Computed values

DFT-LDA gives MoTaS₂Te₂ (P-6m2) a mean density of states in a window of roughly ±0.2 eV centred on E_F of 0.715 states/eV per atom. GGA-PBEsol predicts that ordered Hf₀.₂Ti₀.₈N (Immm) (-0.5% uniaxial deformation along [010]) has a mean density of states in a window of roughly ±0.2 eV centred on E_F of 0.396 states/eV per atom, an energy relative to the unstrained structure of 0.482 meV atom⁻¹ and a longitudinal stress in uniaxial tension (+) or compression (−) of -3.160 GPa. WC predicts that CdSnGe2P3As (P1) has a mean density of states in a window of roughly ±0.2 eV centred on E_F of 0.126 states/eV per atom. r²SCAN gives Ti2ZrSe5Te (P3m1) a mean density of states in a window of roughly ±0.2 eV centred on E_F of 0.215 states/eV per atom. revTPSS predicts that TiNiGe (P-62m) has a mean density of states in a window of roughly ±0.2 eV centred on E_F of 0.648 states/eV per atom. r²SCAN gives Y2Pt4ZnPb3 (P-4m2) (on the lattice of Y2Pt4ZnGa3) a mean density of states in a window of roughly ±0.2 eV centred on E_F of 0.490 states/eV per atom. r²SCAN gives VNi₂Si₂ (I4/mmm) a mean density of states in a window of roughly ±0.2 eV centred on E_F of 0.312 states/eV per atom, a spin polarization ratio near the Fermi energy of -55.56 % and a maximum site-projected spin moment of 1.083 μB. r²SCAN gives Mn₂B₃ (P6₃/mmc) a mean density of states in a window of roughly ±0.2 eV centred on E_F of 0.470 states/eV per atom.